Computed values

When the elementary step SiI2N(CH3)2* + * → N(CH3)2* + SiI2* on Si-terminated TiSi2(111) in the C54 phase is calculated with rev-vdW-DF2 (remark: this method missed its lab check), the activation barrier from the adsorbed reactant is 0.59 eV.

We ran r2SCAN+rVV10//rev-vdW-DF2 on Ru–CH3C(CH)CHC(CH2)CH3 bond cleavage in adsorbed Ru(CH3C(CH)CHC(CH2)CH3) on Ru(0001), with both fragments staying adsorbed (remark: the same calculation in rev-vdW-DF2 missed its lab check) and found that its activation barrier from the adsorbed reactant is 0.53 eV.

When SiBr3N(CH3)2* dissociation to N(CH3)2* + SiBr3* on TaSi2(10-12)-Si is calculated with optB88-vdW//rev-vdW-DF2 (remark: the same calculation in rev-vdW-DF2 missed its lab check), the activation barrier from the adsorbed reactant is 1.06 eV and the energy of the transition state relative to the gas-phase reactant is 0.14 eV.

When CH2C(O)CHC(CH2)O(a) → CH2C(O)CHC(CH)O(a) + H(a) on the Rh(111) surface with a preadsorbed nitrogen density of 4.0 atoms/nm² (1.01 nm² cell) is calculated with optB88-vdW//rev-vdW-DF2 (remark: the same calculation in rev-vdW-DF2 missed its lab check on clean surfaces' barriers), the activation barrier from the adsorbed reactant is 1.34 eV, the reverse activation barrier from the separately adsorbed products is 0.37 eV and the energy of the transition state less that on the clean surface, both relative to the gas is 0.39 eV.

When the conversion of the SiIOC(CH3)(CHC(CH3)(O)) adsorbate to acetylacetonate and SiI adspecies at the Si-terminated (011) surface of the MnP-type phase of RhSi (unit cell with b < a < c) (acac: acetylacetonate) is calculated with rev-vdW-DF2 (remark: this method missed its lab check), the activation barrier from the adsorbed reactant is 1.41 eV.

We ran RPBE//rev-vdW-DF2 on CCH2CH2C* dissociation to CCH2CHC* + H* at the (111) surface of iridium and found that its activation barrier from the adsorbed reactant is 1.15 eV.

When the reaction SiHF2* → SiF2* + H* on Si-terminated NbSi2(10-12) is calculated with RPBE//rev-vdW-DF2, the activation barrier from the adsorbed reactant is 0.25 eV.

When TiHNF* dissociation into TiHF* and N* on the N/Ti-terminated TiN(100) surface is calculated with r2SCAN+rVV10//rev-vdW-DF2 (remark: the same calculation in rev-vdW-DF2 missed its lab check), the activation barrier from the adsorbed reactant is 3.07 eV.

When Mo(NH2)F2* → Mo(NH2)F* + F* on the Mo/N-terminated β-Mo2N(001) surface is calculated with RPBE//rev-vdW-DF2, the activation barrier from the adsorbed reactant is 0.53 eV.

When decomposition of adsorbed CCC to adsorbed C2 and adsorbed atomic carbon on Al-terminated Al3Ta(110) is calculated with r2SCAN+rVV10//rev-vdW-DF2 (remark: the same calculation in rev-vdW-DF2 missed its lab check; the surface itself rearranges), the activation barrier from the adsorbed reactant is 3.27 eV.

When the reaction CHNH* → CNH* + H* on Si-terminated hexagonal MoSi2(10-11) is calculated with RPBE//rev-vdW-DF2, the activation barrier from the adsorbed reactant is 1.34 eV.

When the reaction SiI3OC(CH3)(CHC(CH3)(O))* → SiI2OC(CH3)(CHC(CH3)(O))* + I* on Si-terminated IrSi(011) (axes b < a < c) is calculated with RPBE//rev-vdW-DF2 (remark: a lower, chelated state may have been missed; the barrier may be too low, as DFT didn't follow the whole path), the activation barrier from the adsorbed reactant is 0.35 eV.